DFT results

180° domain wall on (010) in polar orthorhombic (Pca21) HfO2, reversed-tetragonal wall with in-register polar layers (Pbca locally), strained across P by -1.5% along a and 0% along b by HSE06 on r²SCAN+rVV10 geometries (remark: not checked against measurements) => domain wall formation energy per unit area -35.6 mJ/m², barrier for rigid one-step wall motion, O staying in its cation tetrahedron 496.0 mJ/m²